Calculated properties

An O atom (neighbours Ga at 2.00 Å (which has 5 O), Zn at 2.10 Å (4 O), In at 2.14 Å (5 O), In at 2.43 Å (6 O); 1.91 Å from the defect) at an O vacancy (charge +2; the missing O was bonded to 2 In and 2 Ga; nearest metals Ga at 2.0 Å, Ga at 2.3 Å, In at 2.5 Å, In at 2.5 Å and Ga at 3.0 Å) in a-InGaZnO₄ model prepared by cooling at 3 K/ps (convolved with a 1 eV broadening function, energies calibrated on the observed peak of ZnO) was studied in r2SCAN with half a core hole (remark: such values missed their lab check; a learned potential made the glass), where its onset of the O K-edge absorption (where the cross-section reaches 0.25 Mb) equals 531.41 eV, its centroid of the O K-edge absorption (over 528 to 548 eV) equals 538.27 eV, its peak energy of the O K-edge absorption (1st of 3 peaks) equals 534.8 eV, its peak energy of the O K-edge absorption (2nd of 3 peaks) equals 538.1 eV and its peak energy of the O K-edge absorption (3rd of 3 peaks) equals 542.0 eV.

Within LAK with a full core hole on r2SCAN geometries, an O atom (neighbours Ga at 1.85 Å (which has 5 O), Ga at 1.87 Å (4 O), Ga at 2.02 Å (5 O); 1.45 Å from the defect) at an O vacancy (charge +2; the missing O was bonded to 3 Ga; nearest metals Ga at 1.8 Å, Ga at 2.0 Å, Ga at 2.4 Å, Ga at 3.2 Å and Ga at 3.2 Å) in amorphous Ga-Zn oxide (Ga:Zn = 5:1) (1 eV broadening, energy scale calibrated to ZnO's measured peak) (remark: such values missed their lab check; a learned potential made the glass) is found to have an onset of the O K-edge absorption (where the cross-section reaches 0.25 Mb) of 532.48 eV, a centroid of the O K-edge absorption (over 528 to 548 eV) of 539.01 eV, a peak energy of the O K-edge absorption (1st of 5 peaks) of 533.9 eV, a peak energy of the O K-edge absorption (2nd of 5 peaks) of 537.4 eV, a peak energy of the O K-edge absorption (3rd of 5 peaks) of 540.3 eV and a peak energy of the O K-edge absorption (4th of 5 peaks) of 542.3 eV.

An O atom (neighbours Ga at 1.84 Å (which has 4 O), Zn at 1.92 Å (4 O), Zn at 2.01 Å (4 O)) in amorphous Ga-Zn oxide (Ga:Zn = 1:1) (defect-free, quenched sample 6, 1 eV broadening, energy scale calibrated to ZnO's measured peak) was studied in r2SCAN with half a core hole (remark: such values missed their lab check; a learned potential made the glass), where its onset of the O K-edge absorption (where the cross-section reaches 0.25 Mb) equals 532.02 eV, its centroid of the O K-edge absorption (over 528 to 548 eV) equals 538.89 eV, its peak energy of the O K-edge absorption (1st of 2 peaks) equals 534.1 eV and its peak energy of the O K-edge absorption (2nd of 2 peaks) equals 537.6 eV.